* InGaZnO4 (amorphous), O atom (bonded to 1 In and 2 Ga; 3.04 Å from the defect) at interstitial H (charge -1; as H on metal; nearest metals Ga at 1.9 Å, In at 1.9 Å, Ga at 3.2 Å, Ga at 3.2 Å and Ga at 3.4 Å): LAK on r2SCAN geometries (remark: such values missed their lab check; a learned potential made the glass; usually not the lowest form at this charge; includes a lasting rearrangement of the glass; the sign means little, as η is near 1) ¹⁷O QCC (C_Q) -3.31 MHz
* amorphous phase of In-Ga-Zn-O with 3:1:2 cation stoichiometry, O atom (bonded to 2 In and 1 Ga at 1.87 to 2.17 Å), undefected host, quenched structure no. 4: r2SCAN with semicore states (remark: such values missed their lab check; a learned potential made the glass) ¹⁷O QCC (C_Q) 5.53 MHz
* amorphous In-Zn oxide (In:Zn = 1:3), O atom (bonded to 4 Zn; 3.57 Å from the defect) at an O vacancy (charge +2; the missing O was bonded to 4 Zn; nearest metals Zn at 2.4 Å, Zn at 2.5 Å, Zn at 2.6 Å, Zn at 2.6 Å and Zn at 3.3 Å): LAK on r2SCAN geometries (remark: such values missed their lab check; a learned potential made the glass; includes a lasting rearrangement of the glass) ¹⁷O QCC (C_Q) -1.79 MHz
* amorphous phase of In-Ga-Zn-O with 3:2:1 cation stoichiometry, O atom (bonded to 3 In; 2.83 Å from the defect) at an O vacancy holding one H (charge +1; as H on metal; the missing O was bonded to 3 In and 1 Ga; nearest metals Ga at 2.1 Å, In at 2.2 Å, In at 2.3 Å, In at 2.6 Å and Zn at 3.6 Å): LAK on r2SCAN geometries (remark: such values missed their lab check; a learned potential made the glass) ¹⁷O QCC (C_Q) 3.98 MHz
* non-crystalline In-Ga oxide of metal composition In:Ga = 1:1, O atom (bonded to 2 In and 1 Ga; 3.11 Å from the defect) at an O vacancy holding one H (charge -1; as H on metal; the missing O was bonded to 2 In and 1 Ga; nearest metals Ga at 1.7 Å, In at 2.3 Å, In at 2.4 Å, Ga at 3.1 Å and In at 3.2 Å): r²SCAN (remark: such values missed their lab check; a learned potential made the glass; metals trap two of the electrons, and in HSE06 such forms are almost never as stable as charge +1) ¹⁷O QCC (C_Q) 5.16 MHz, quadrupolar asymmetry parameter ηQ 0.39
* non-crystalline Ga-Zn oxide of metal composition Ga:Zn = 1:5, O atom (bonded to 3 Ga and 1 Zn; to 1 Ga and 3 Zn without the defect; 2.38 Å from the defect) at an O vacancy holding one H (charge -1; as H on metal; the missing O was bonded to 2 Ga and 1 Zn; nearest metals Ga at 1.7 Å, Zn at 1.8 Å, Ga at 2.5 Å, Zn at 3.1 Å and Zn at 3.3 Å): r²SCAN (remark: such values missed their lab check; a learned potential made the glass; metals trap two of the electrons, and in HSE06 such forms are almost never as stable as charge +1) ¹⁷O QCC (C_Q) 2.63 MHz, quadrupolar asymmetry parameter ηQ 0.74
* non-crystalline In-Ga oxide of metal composition In:Ga = 1:2, O atom (of a hydroxyl; neighbours Ga at 1.95 Å (which has 5 O), In at 2.29 Å (5 O); H at 0.972 Å; 0.97 Å from the defect) at interstitial H (charge -1; as a hydroxyl; nearest metals Ga at 2.4 Å, In at 2.5 Å, In at 2.8 Å, Ga at 2.9 Å and Ga at 3.0 Å): LAK on r2SCAN geometries (remark: such values missed their lab check; a learned potential made the glass; it may ionize in a larger cell; metals trap two of the electrons, and in HSE06 such forms are almost never as stable as charge +1) ¹⁷O QCC (C_Q) -5.94 MHz, quadrupolar asymmetry parameter ηQ 0.39
* non-crystalline Ga-Zn oxide of metal composition Ga:Zn = 1:2, O atom (bonded to 1 Ga and 3 Zn; 3.60 Å from the defect) at an O vacancy holding one H (charge +1; as H on metal; the missing O was bonded to 4 Zn; nearest metals Zn at 1.8 Å, Zn at 2.0 Å, Zn at 2.5 Å, Zn at 3.0 Å and Ga at 3.0 Å): r²SCAN (remark: such values missed their lab check; a learned potential made the glass) ¹⁷O QCC (C_Q) -1.90 MHz, quadrupolar asymmetry parameter ηQ 0.78